Compound; Space group; System; Functional; Remark; Substitution energy [eV]
monoclinic As4 Ga2 Sr3; No. 15; Na at the Sr position (Na_Sr) (6-fold site), 1-in-12 replacement; PBEsol; -; 1.86
monoclinic As2 Ga2 In3 Sb3; No. 5; N at the As position (N_As) (next to 4 In), 1-in-6 replacement; r2SCAN+SOC; doubtful: it includes the strain energy of another functional's geometry; 1.71
Zn3SeTe2; Pmm2; Bi substituting for Te (site 2 of 3), 1 in 8; SevenNet-0 (machine-learned potential); -; 1.21
hexagonal Ca1 Nb6 Sn6; No. 191; In at the Sn position (In_Sn) (site 1 of 3), 1-in-12 replacement; r2SCAN+SOC; doubtful: it includes the strain energy of another functional's geometry; 0.56
wurtzite AlN; P63mc; Br substituting for N, 1 in 36; r2SCAN; -; 9.88
VW2B2; P4/mbm; C substituting for B, 1 in 12; r2SCAN; -; 2.09
orthorhombic As1 Nb4 P3; No. 25; Ti at the Nb position (Ti_Nb) (site 1 of 6), 1-in-16 replacement; SevenNet-l3i5 (machine-learned potential); -; -0.24
monoclinic Ca1 Ga4 O7; No. 15; Ru at the Ga position (Ru_Ga) (site 2 of 2), 1-in-16 replacement; HSE06; -; 4.74